Calculated properties

Within r2SCAN, Y2Rh5CuB2 (P4/mbm) is found to have a R(450 nm) of 48 %, a R(550 nm) of 53 %, a R(633 nm) of 58 % and a R(650 nm) of 58 %.

Within r²SCAN+rVV10, Li3GdAt6 (C2) is found to have a first-neighbor distance r(Li–At) of 2.99 angstrom and a first-neighbor distance r(Gd–At) of 3.14 angstrom.

Within r2SCAN, La2Ni4InGa (P-3m1) is found to have an average atomic basin volume of lanthanum from Bader analysis of 23.0 Å3, an average atomic basin volume of nickel from Bader analysis of 16.8 Å3, an average atomic basin volume of indium from Bader analysis of 21.2 Å3 and an average atomic basin volume of gallium from Bader analysis of 18.9 Å3.

C6H7ClN2O3 (P21/c) was studied in r²SCAN+rVV10, where its chlorine electric field gradient (Vzz) equals 3.03 ×10²¹ V/m², its η of the EFG at Cl equals 0.28, its magnitude of CQ(Cl) equals 5.99 MHz and its highest nuclear quadrupole resonance frequency of chlorine equals 3.03 MHz.

Within r²SCAN+rVV10, C12H13N3O6 (P2_1) is found to have an atomic volume of 9 Å3/atom.

Within r2SCAN, LaRhAs (I4_1md) is found to have a G-modulus of 31.8 GPa, a modulus of elasticity in tension of 87.2 GPa, a negative ratio of transverse to axial strain of 0.37, a density of 7.96 g/cm³, an incompressibility K of 112 GPa and a universal anisotropy index A^U of 0.10.

Within HSE06, Rb2Cr2TiSe6 (C2/m) is found to have a theoretical lowest direct bandgap of 1.38 eV.

C9H9NO2 (P-1) was studied in r²SCAN+rVV10, where its CBM effective mass equals 2.50 mₑ.